Q: What does r2SCAN + spin-orbit coupling give for MnNi2Cu (I4/mmm)?
A: The local orbital moment on Mn for spin quantisation along the c axis is 0.012 μB, the local orbital moment on Mn for spin quantisation along the a axis is 0.017 μB and the local orbital moment on Ni for spin quantisation along the a axis is 0.028 μB.